First-principles data

Crystal	Symmetry	Case	Functional	Theoretical bandgap [eV]
BaSrS2O8	R-3, rhombohedral	using the BaSrSe2O8 cell parameters	r²SCAN+D3(BJ)	6.4